At the rMS-RPBEl level, fcc Ni shows a density of states within about 0.4 eV of the Fermi level of 1.211 states/eV per atom, a spin polarisation near the Fermi level of -73.34 % and a largest spin moment on one atom of 0.719 μB. When it is measured, the ordered moment is 0.6 μB (fcc, for Ni, 0 K, neutron diffraction). According to DFT (r2SCAN), tin-site antimony in SnZnMnO₄ (#74) (1 in every 4 substituted) has a density of states within about 0.4 eV of the Fermi level of 0.226 states/eV per atom, a net spin moment of the cell of 0.005 μB and a largest spin moment on one atom of 4.319 μB. At the DFT-PBEsol level, Si₅C (#8) shows a density of states within about 0.4 eV of the Fermi level of 0.088 states/eV per atom. According to v2-sregTM, Zr substituting for Sn in delta-AuSn (P63/mmc) (1 in 16) has a density of states within about 0.4 eV of the Fermi level of 0.425 states/eV per atom. At the DFT (r2SCAN) level, phosphorus-site antimony (next to 3 Cu and 6 Mn) in Mn₃Cu₉La₂P₇ (#174) (1 in every 14 substituted) (remark: not the ground state) shows a density of states within about 0.4 eV of the Fermi level of 0.223 states/eV per atom, a spin polarisation near the Fermi level of -12.96 %, a net spin moment of the cell of 28.37 μB and a largest spin moment on one atom of 4.141 μB. At the DFT (LDA) level, Ir substituting for Pt (10-fold site) in MoPt2Si3 (Pmc21) (1 in 8) shows a density of states within about 0.4 eV of the Fermi level of 0.203 states/eV per atom. According to TM, a neutral tin-on-silver antisite defect in SnAg₂Mg (#123) (32 atoms per supercell) has a density of states within about 0.4 eV of the Fermi level of 0.321 states/eV per atom. At the DFT-PBEsol level, Ni₃CuIrTa (#160) shows a density of states within about 0.4 eV of the Fermi level of 0.953 states/eV per atom, a highest zone-centre vibration of the computed cell of 436.3 cm⁻¹ and an energy of mixing from TaIrCu4 and TaIrNi4 in the F-43m structure of 11.40 meV/atom. At the GAM level, PtNiFe (#63) shows a density of states within about 0.4 eV of the Fermi level of 0.737 states/eV per atom, a spin polarisation near the Fermi level of -60.77 % and a largest spin moment on one atom of 3.198 μB. According to r2SCAN+rVV10, germanium-site indium (site 2 of 3) in Ge₃Sb₂Se₃Te₃ (#8) (1 in every 9 substituted) has a density of states within about 0.4 eV of the Fermi level of 0.301 states/eV per atom. According to optB88-vdW, Al₄NiPt₂Cu (#47) has a density of states within about 0.4 eV of the Fermi level of 0.304 states/eV per atom and an energy of mixing from Pt3NiAl4 and Cu3NiAl4 in the P4/mmm structure of -16.77 meV/atom. At the DFT (r2SCAN) level, oxygen-site boron (next to 1 Al and 2 W) in AlWO₄ (#65) (25% B substitution) shows a density of states within about 0.4 eV of the Fermi level of 0.288 states/eV per atom. At the rev-vdW-DF2 level, NaCl-type HfC shows a density of states within about 0.4 eV of the Fermi level of 0.141 states/eV per atom. At the optB88-vdW level, platinum-site silver (site 2 of 3) in Pt₃CoTi₄Si₄ (#6) (1 in every 6 substituted) shows a density of states within about 0.4 eV of the Fermi level of 0.574 states/eV per atom. At the DFT (r2SCAN) level, a neutral native vanadium interstitial in VMo₂Se₆ (#8) (27 atoms per supercell) shows a density of states within about 0.4 eV of the Fermi level of 0.144 states/eV per atom, a spin polarisation near the Fermi level of 39.80 %, a net spin moment of the cell of 2.042 μB and a largest spin moment on one atom of 2.196 μB. At the DFT (LDA) level, ScCu6O8 (Fm-3m) shows a density of states within about 0.4 eV of the Fermi level of 0.421 states/eV per atom. At the hybrid DFT (HSE06) level, cobalt-site tin in Nb₃CoS₆ (#182) (1 in every 4 substituted) shows a density of states within about 0.4 eV of the Fermi level of 0.154 states/eV per atom. According to DFT (r2SCAN), a neutral missing platinum atom (site 3 of 3) in Ga₃ZnPt₄La₂ (#115) (30 atoms per supercell) has a density of states within about 0.4 eV of the Fermi level of 0.605 states/eV per atom. At the DFT-PBEsol level, Al₂W₃NbTa₂ (#5) shows a density of states within about 0.4 eV of the Fermi level of 0.898 states/eV per atom and an energy of mixing from Ta3W3Al2 and Nb3W3Al2 in the R32 structure of -0.200 meV/atom. At the DFT (LDA) level, iridium-site sodium in Ir₃Ca₅O₁₂ (#189) (1 in every 6 substituted) shows a density of states within about 0.4 eV of the Fermi level of 0.586 states/eV per atom. According to hybrid DFT (HSE06), RuNbGe (#187) has a density of states within about 0.4 eV of the Fermi level of 0.383 states/eV per atom. At the hybrid DFT (HSE06) level, a neutral rhodium-on-magnesium antisite defect in InRh₃Mg₃ (#166) (28 atoms per supercell) shows a density of states within about 0.4 eV of the Fermi level of 0.281 states/eV per atom. According to hybrid DFT (HSE06), Ti substituting for Ni in B20 NiSi (P213) (1 in 16) (remark: doubtful: the average over energy may be far from the value at the Fermi level itself, and can even change the other way) has a density of states within about 0.4 eV of the Fermi level of 0.211 states/eV per atom. At the rev-vdW-DF2 level, SrMgPt2Sn (I-4m2) shows a density of states within about 0.4 eV of the Fermi level of 0.473 states/eV per atom.